compound; space group; theory; remark; result; experimental value
cubic Cs₂CuAlI₆; Fm3̄m, no. 225; DFT-r2SCAN; doubtful; density of states N(E) averaged over approximately E_F ± 0.2 eV 0.065 states/eV per atom; -
rock-salt PbTe; Fm-3m; DFT-HSE06; -; calculated energy band gap 1.10 eV; band gap = 0.3 eV (rock-salt)